compound; symmetry; system; method; result; measured
In2SeS; P-6m2; -; SevenNet-l3i5+D3(BJ) (machine-learned potential); lowest Γ-point phonon frequency excluding acoustic modes (imaginary reported as negative) 18.98 cm-1; -
BAlAsSb; P3m1; -; PET-MAD-S 1.6 (machine-learned potential); lowest Γ-point phonon frequency excluding acoustic modes (imaginary reported as negative) 70.35 cm-1; -
rock salt niobium(IV) carbide; -; (001) plane strained biaxially by -0.8%; LDA; lowest Γ-point phonon frequency excluding acoustic modes (imaginary reported as negative) 539.9 cm-1; -
TiAl3-type NbGa3; -; -; PET-MAD-S 1.6 (machine-learned potential); lowest Γ-point phonon frequency excluding acoustic modes (imaginary reported as negative) 92.67 cm-1; -
TaWS4; -; sheet, -0.75% in-plane uniaxial strain perpendicular to the shortest lattice vector; PBEsol; lowest Γ-point phonon frequency excluding acoustic modes (imaginary reported as negative) 115.3 cm-1; -
GaB2As3; Imm2; biaxially strained by +1% in the (001) plane, cell otherwise fixed; PET-OMat-S (machine-learned potential); lowest Γ-point phonon frequency excluding acoustic modes (imaginary reported as negative) 104.8 cm-1; -
W2Ni; Fm-3m; -; SevenNet-l3i5 (machine-learned potential); lowest Γ-point phonon frequency excluding acoustic modes (imaginary reported as negative) 138.9 cm-1; -
Be2PI; P3m1; -; PET-OMat-S+D3(BJ) (machine-learned potential); lowest Γ-point phonon frequency excluding acoustic modes (imaginary reported as negative) 57.23 cm-1; -
CdZnCl4; I-4; -; PBEsol; lowest Γ-point phonon frequency excluding acoustic modes (imaginary reported as negative) 50.32 cm-1; -
6H-cadmium(II) iodide; P-3m1; (0001) plane strained biaxially by +1.5%; PET-OMAD-S+D3(BJ) (machine-learned potential); lowest Γ-point phonon frequency excluding acoustic modes (imaginary reported as negative) 18.60 cm-1; -
ordered Hf0.5Zr0.5N; P-3m1; -; SevenNet-0 (machine-learned potential); lowest Γ-point phonon frequency excluding acoustic modes (imaginary reported as negative) 83.62 cm-1; -
BeZnS2; R3m; biaxially strained by +3% in the (0001) plane, cell otherwise fixed; PBEsol; "lowest Γ-point phonon frequency excluding acoustic modes (imaginary reported as negative) 112.6 cm-1; average electronic part of the relative permittivity 5.671; direction-averaged n(0) 2.381; double refraction (n_e − n_o) 0.000"; -
HfZrTi2O8; I-4; -; PBE; "lowest Γ-point phonon frequency excluding acoustic modes (imaginary reported as negative) 128.8 cm-1; average electronic part of the relative permittivity 5.891"; -
PdNiSi4; R-3m; -; MACE-MPA-0 (machine-learned potential); lowest Γ-point phonon frequency excluding acoustic modes (imaginary reported as negative) -30.18 cm-1; -
2H-elemental silicon; -; (10-10) plane strained biaxially by -0.5%; LDA; lowest Γ-point phonon frequency excluding acoustic modes (imaginary reported as negative) 96.03 cm-1; -
InSbS2; R-3m; -; PET-OMAD-S (machine-learned potential); lowest Γ-point phonon frequency excluding acoustic modes (imaginary reported as negative) 57.71 cm-1; -
Ti; P6/mmm; -; PBEsol; lowest Γ-point phonon frequency excluding acoustic modes (imaginary reported as negative) 138.1 cm-1; -
ordered In0.75Ga0.25P; I-43m; -; PET-MAD-S 1.6 (machine-learned potential); lowest Γ-point phonon frequency excluding acoustic modes (imaginary reported as negative) 21.98 cm-1; -
Li2SnN2; P-3m1; +1.12% shear deformation between [0001] and [1-100]; r2SCAN+rVV10; lowest Γ-point phonon frequency excluding acoustic modes (imaginary reported as negative) 262.4 cm-1; -
ordered Hf0.5Ti0.5N; P-3m1; -; SevenNet-0 (machine-learned potential); lowest Γ-point phonon frequency excluding acoustic modes (imaginary reported as negative) 88.93 cm-1; -
CoAgAl2; P4/mmm; -; MACE-MPA-0 (machine-learned potential); lowest Γ-point phonon frequency excluding acoustic modes (imaginary reported as negative) 83.69 cm-1; -
Ti3Nb3Al2C4; P-3m1; -; SevenNet-l3i5 (machine-learned potential); lowest Γ-point phonon frequency excluding acoustic modes (imaginary reported as negative) 48.24 cm-1; -
ordered Si0.5Ge0.5; R-3m; -; PBEsol; lowest Γ-point phonon frequency excluding acoustic modes (imaginary reported as negative) 80.41 cm-1; -
ordered Ge0.75Si0.25; P-3m1; -0.8% uniaxial deformation along [0001]; GFN1-xTB (tight binding); lowest Γ-point phonon frequency excluding acoustic modes (imaginary reported as negative) 47.07 cm-1; -
WMoO6; P4/mmm; -; PBE; lowest Γ-point phonon frequency excluding acoustic modes (imaginary reported as negative) -418.1 cm-1; -
silicon dioxide; I41/amd; -1.6% uniaxial deformation along [100]; SevenNet-0+D3(BJ) (machine-learned potential); lowest Γ-point phonon frequency excluding acoustic modes (imaginary reported as negative) 303.6 cm-1; -
Li2AuP; Cmcm; -; PET-OMAD-S (machine-learned potential); lowest Γ-point phonon frequency excluding acoustic modes (imaginary reported as negative) 46.50 cm-1; -
In2GaPAs2; P3m1; -; PET-MAD-S 1.6 (machine-learned potential); lowest Γ-point phonon frequency excluding acoustic modes (imaginary reported as negative) 31.59 cm-1; -
rhombohedral tungsten disulphide; -; P = 0.5 GPa; GFN1-xTB (tight binding); lowest Γ-point phonon frequency excluding acoustic modes (imaginary reported as negative) 311.0 cm-1; -
monoclinic KO3Cl; P21/m; -; RPBE; "lowest Γ-point phonon frequency excluding acoustic modes (imaginary reported as negative) 33.23 cm-1; average electronic part of the relative permittivity 2.042; direction-averaged n(0) 1.429"; refractive index 1.409 (monoclinic, at 589 nm, lower of two listed indices)
niobium monophosphide; I41md; (110) plane strained biaxially by -3%; PBEsol; lowest Γ-point phonon frequency excluding acoustic modes (imaginary reported as negative) 186.8 cm-1; -
SnGeSi4; P3m1; +1.5% uniaxial strain along [1-100]; MACE-MPA-0 (machine-learned potential); lowest Γ-point phonon frequency excluding acoustic modes (imaginary reported as negative) 68.51 cm-1; -